Computed values

GdScO3 perovskite, coherently strained (001) film, biaxial ε∥ = 0%, P21/m symmetry, referred to pseudocubic axes with b ≥ a
functional: LDA
remark: the same calculation in r2SCAN+rVV10 missed its lab check; functionals give different space groups; r2SCAN+rVV10 missed a lab check of how strain shifts anatase's soft mode
frequency of the a-polarised soft phonon: 174 1/cm
soft-mode wavenumber along b: 137 1/cm
soft-mode frequency ωs in the c direction: 174 1/cm
ratio of the soft-mode dielectric strength to the ionic permittivity along a: 0.28
fraction of the b-axis ionic permittivity due to the soft mode: 0.59
c-axis soft-mode contribution normalized to the c-axis ionic dielectric constant: 0.28

perovskite SrTiO3 with 2 substitutional Y_Ti and 1 V_O in 4 formula units, lowest-energy configuration found, zero stress, space group Pm, pseudocubic axes with a ≤ b ≤ c
functional: r2SCAN+rVV10
remark: this method missed its lab check; omits the quantum motion that keeps real SrTiO3 non-polar
frequency of the a-polarised soft phonon: 148 1/cm
soft-mode wavenumber along b: 222 1/cm
soft-mode frequency ωs in the c direction: 139 1/cm
ratio of the soft-mode dielectric strength to the ionic permittivity along a: 0.14
fraction of the b-axis ionic permittivity due to the soft mode: 0.14
c-axis soft-mode contribution normalized to the c-axis ionic dielectric constant: 0.23

KNbO3 perovskite, R3m, stress-free, axes apc ≤ bpc ≤ cpc
functional: LDA
remark: the same calculation in r2SCAN+rVV10 missed its lab check; the cell is polar, so this may be a frozen ferroelectric's response; one mode may be slightly unstable
frequency of the a-polarised soft phonon: 154 1/cm
soft-mode wavenumber along b: 154 1/cm
soft-mode frequency ωs in the c direction: 156 1/cm
ratio of the soft-mode dielectric strength to the ionic permittivity along a: 0.55
fraction of the b-axis ionic permittivity due to the soft mode: 0.55
c-axis soft-mode contribution normalized to the c-axis ionic dielectric constant: 0.68

Y/P co-substituted anatase TiO2 with 1 Y and 1 P on the Ti sublattice per 8 f.u., energetically most favorable arrangement found, no external stress, Cm space group, axes of the anatase parent cell with a ≤ b
functional: r2SCAN+rVV10
remark: this method missed its lab check; the anatase cell is partly reconstructed
frequency of the a-polarised soft phonon: 318 1/cm
soft-mode wavenumber along b: 69 1/cm
soft-mode frequency ωs in the c direction: 185 1/cm
ratio of the soft-mode dielectric strength to the ionic permittivity along a: 0.25
fraction of the b-axis ionic permittivity due to the soft mode: 0.14
c-axis soft-mode contribution normalized to the c-axis ionic dielectric constant: 0.23

(Al + Ta)-doped rutile TiO2 (8-f.u. cell, Ti sites substituted with 1 Al and 1 Ta), pseudomorphic (110) film on RuO2, lowest-energy arrangement identified, monoclinic Cm, parent rutile axes, a ≤ b
functional: GGA-PBEsol
remark: the same calculation in r2SCAN+rVV10 missed its lab check; for one orientation of the dopants; the cell is polar, so this may be a frozen ferroelectric's response; r2SCAN+rVV10 missed a lab check of how strain shifts anatase's soft mode; undoped rutile TiO2 comes out much too soft
frequency of the a-polarised soft phonon: 91 1/cm
soft-mode wavenumber along b: 91 1/cm
soft-mode frequency ωs in the c direction: 81 1/cm
ratio of the soft-mode dielectric strength to the ionic permittivity along a: 0.19
fraction of the b-axis ionic permittivity due to the soft mode: 0.19
c-axis soft-mode contribution normalized to the c-axis ionic dielectric constant: 0.14

rutile-based superlattice of TiO2 and HfO2 layered parallel to the (110) plane, sublayers of 2 and 2 cation planes, stress-free P-1 structure, axes as in undistorted rutile, ordered a ≤ b
functional: GGA-PBEsol
remark: the same calculation in r2SCAN+rVV10 missed its lab check; undoped rutile TiO2 comes out much too soft
frequency of the a-polarised soft phonon: 168 1/cm
soft-mode wavenumber along b: 161 1/cm
soft-mode frequency ωs in the c direction: 73 1/cm
ratio of the soft-mode dielectric strength to the ionic permittivity along a: 0.13
fraction of the b-axis ionic permittivity due to the soft mode: 0.10
c-axis soft-mode contribution normalized to the c-axis ionic dielectric constant: 0.28

rutile polymorph of TiO2, (101) film strained 25% of the way to the lattice of IrO2, space group P21/c, the ideal rutile cell's axes
functional: GGA-PBEsol
remark: the same calculation in r2SCAN+rVV10 missed its lab check; its symmetry isn't settled; r2SCAN+rVV10 missed a lab check of how strain shifts anatase's soft mode; undoped rutile TiO2 comes out much too soft
frequency of the a-polarised soft phonon: 87 1/cm
soft-mode wavenumber along b: 96 1/cm
soft-mode frequency ωs in the c direction: 64 1/cm
ratio of the soft-mode dielectric strength to the ionic permittivity along a: 0.95
fraction of the b-axis ionic permittivity due to the soft mode: 0.98
c-axis soft-mode contribution normalized to the c-axis ionic dielectric constant: 0.99

perovskite (SrTiO3)_4 containing 1 substitutional Ba at Sr positions, (001) film clamped to the lattice of SrRuO3, space group Pm, pseudocubic axes a ≤ b
functional: r2SCAN+rVV10
remark: this method missed its lab check; for one orientation of the dopants; the cell is polar, so this may be a frozen ferroelectric's response; r2SCAN+rVV10 missed a lab check of how strain shifts anatase's soft mode; omits the quantum motion that keeps real SrTiO3 non-polar
frequency of the a-polarised soft phonon: 42 1/cm
soft-mode wavenumber along b: 42 1/cm
soft-mode frequency ωs in the c direction: 50 1/cm
ratio of the soft-mode dielectric strength to the ionic permittivity along a: 0.57
fraction of the b-axis ionic permittivity due to the soft mode: 0.57
c-axis soft-mode contribution normalized to the c-axis ionic dielectric constant: 0.15